Computed values

1. CuIr₂Ti₃ (Cmmm): r²SCAN C44 94.9 GPa, C55 97.1 GPa, C66 28.6 GPa
2. RuIrF6 (R-3): r²SCAN C15 -3.5 GPa